Computed values

We ran PBEsol ΔSCF on r2SCAN geometries on the H(i)–Be(Al) complex in aluminium nitride (AlN) (charge 0, atom: Be with 3 N at 1.72 Å and 3 Al at 2.59 Å, part of the defect) (remark: such values missed their lab check, which had only other elements) and found that its core-level Be 1s binding-energy shift (relative to Be on Al's site at charge -1) is 0.81 eV.